Formula; System; Method; Remark; Result
Ru(0001), with a full layer of H in fcc hollows; "C atom (in C2H2F3O2; bonded to H, 2 O and C) of reacted CF3COOH (turned into C2H2F3O2 (with H from the slab, on Ru)), coverage 0.99 per nm²"; PBEsol ΔSCF on r2SCAN+rVV10 geometries; "its lab check passed, but had no case like this; other products may be lower"; core-level C 1s binding energy (from the Fermi level, calibrated to one measured line) 287.92 eV
adsorbate-free (111) surface of CoSi₂ with Si/Co/Si as its top three atomic layers; "C atom (bonded to 3 H and C; one of 2 alike) of intact adsorbed iPrOH, coverage 0.91 per nm²"; PBEsol ΔSCF on r2SCAN+rVV10 geometries; "its lab check passed, but had no case like this; the hole is probably overscreened in this small cell"; core-level C 1s binding energy (from the Fermi level, calibrated to one measured line) 285.48 eV
amorphous SiO2 with 4.1 OH per nm²; "C atom (in a molecule with no bond to the surface; bonded to O and Ru; one of 2 alike) of intact adsorbed RuCpEt(CO)2, coverage 0.69 per nm²"; HSE06 ΔSCF on r2SCAN+rVV10 geometries; "its lab check passed, but had no case like this; one small patch, and a learned potential made the glass; the surface is metastable, as it has a lower form"; core-level C 1s binding energy (from the vacuum level of the adsorbate-free surface, calibrated to one measured line) 292.61 eV
clean (101̄0) surface of GaN; C atom (bonded to 3 H and C) of intact adsorbed EtOH, coverage 1.01 per nm²; PBEsol ΔSCF on r2SCAN+rVV10 geometries; "its lab check passed, but had no case like this; at best metastable, as a reacted form is lower"; core-level C 1s binding energy (from the vacuum level of the adsorbate-free surface, calibrated to one measured line) 290.03 eV
bare (001) surface of C54-TiSi₂; C atom (bonded to 3 H and C, and to Ti of the surface) of intact adsorbed C2H6, coverage 0.64 per nm²; PBEsol ΔSCF on r2SCAN+rVV10 geometries; "its lab check passed, but had no case like this; the thin slab distorts; the surface is metastable, as it has a lower form"; core-level C 1s binding energy (from the Fermi level, calibrated to one measured line) 285.29 eV
hydroxylated bixbyite Y₂O₃(111) surface with 3.1 bridging OH groups per nm²; "C atom (in C2H5S; bonded to 2 H, C and S) of the adsorbed product of the step OH* + EtSH → SEt* + H2O, coverage 0.52 per nm²"; r2SCAN ΔSCF on r2SCAN+rVV10 geometries; "its lab check passed, but had no case like this; the product may have lower forms"; core-level C 1s binding energy (from the vacuum level of the adsorbate-free surface, calibrated to one measured line) 289.67 eV
clean (110) surface of RuAl; C atom (bonded to H, 2 C and Hf) of intact adsorbed HfCp(NMe2)3, coverage 1.00 per nm²; r2SCAN ΔSCF on r2SCAN+rVV10 geometries; "its lab check passed, but had no case like this; partly dissociated, with a bond stretched by over 18%; at best metastable, as a reacted form is lower"; core-level C 1s binding energy (from the Fermi level, calibrated to one measured line) 283.47 eV
pristine Cu(111); C atom (bonded to 3 H and C) of intact adsorbed Si(nPr)(OMe)3, coverage 0.67 per nm²; RPBE ΔSCF on r2SCAN+rVV10 geometries; "its lab check passed, but had no case like this; the hole is probably overscreened in this small cell"; core-level C 1s binding energy (from the Fermi level, calibrated to one measured line) 285.14 eV
pristine Mo(110); "C atom (in CO; bonded to O, and to 3 Mo of the surface) of the adsorbed product of the step CoCp(CO)2 → Co(C5H5)(CO)* + CO*, coverage 0.89 per nm²"; PBEsol ΔSCF on r2SCAN+rVV10 geometries; "its lab check passed, but had no case like this; the product may have lower forms"; core-level C 1s binding energy (from the Fermi level, calibrated to one measured line) 284.75 eV
distorted form of the adsorbate-free c-TaN(100) surface; "C atom (in C5H7O; bonded to 2 C, and to Ta of the surface) of reacted acetylacetone (enol) (split into C5H7O (on Ta) and OH (on Ta)), coverage 0.65 per nm²"; RPBE ΔSCF on r2SCAN+rVV10 geometries; "its lab check passed, but had no case like this; the thin slab distorts; the surface is metastable, as it has a lower form; the slab is probably too thin, so it may be 0.4 eV off; other products may be lower"; core-level C 1s binding energy (from the Fermi level, calibrated to one measured line) 282.74 eV
hydroxylated α-Al₂O₃ (0001) facet with bridge-bonded OH at a surface concentration of 15.3/nm²; "C atom (bonded to 3 H and N; one of 4 alike) of intact adsorbed Zr(NEtMe)4, coverage 0.73 per nm²"; HSE06 ΔSCF on r2SCAN+rVV10 geometries; its lab check passed, but had no case like this; core-level C 1s binding energy (from the vacuum level of the adsorbate-free surface, calibrated to one measured line) 289.73 eV
bare Rh(111); C atom (bonded to 3 F and C) of intact adsorbed CF3COOH, coverage 1.01 per nm²; RPBE ΔSCF on r2SCAN+rVV10 geometries; its lab check passed, but had no case like this; core-level C 1s binding energy (from the Fermi level, calibrated to one measured line) 290.83 eV
hydroxylated monoclinic HfO2(-111), with 2.3 terminal OH and 2.3 bridging OH per nm²; "C atom (bonded to H, 2 C and Ru; one of 9 alike) of intact adsorbed RuCp2, coverage 0.76 per nm²"; HSE06 ΔSCF on r2SCAN+rVV10 geometries; its lab check passed, but had no case like this; core-level C 1s binding energy (from the vacuum level of the adsorbate-free surface, calibrated to one measured line) 289.71 eV
clean amorphous InGaZnO₄; C atom (bonded to 3 H and Ga, and to Zn of the surface) of intact adsorbed GaMe3, coverage 0.86 per nm²; HSE06 ΔSCF on r2SCAN+rVV10 geometries; "its lab check passed, but had no case like this; one small patch, and a learned potential made the glass; at best metastable, as a reacted form is lower"; core-level C 1s binding energy (from the vacuum level of the adsorbate-free surface, calibrated to one measured line) 289.61 eV
pristine Al(111); "C atom (in C2H5; bonded to 3 H and C) of reacted ZnEt2 (split into C2H5Zn (on Al) and C2H5 (on Al)), coverage 0.91 per nm²"; r2SCAN ΔSCF on r2SCAN+rVV10 geometries; "its lab check passed, but had no case like this; other products may be lower"; core-level C 1s binding energy (from the Fermi level, calibrated to one measured line) 284.37 eV
clean Si(100)-p(2×2) with buckled dimers; C atom (bonded to 2 O, and to Si of the surface) of intact adsorbed CO2, coverage 0.85 per nm²; r2SCAN ΔSCF on r2SCAN+rVV10 geometries; less sure, as electrons probably drifted into a level that the hole pulls down; core-level C 1s binding energy (from the vacuum level of the adsorbate-free surface, calibrated to one measured line) 292.15 eV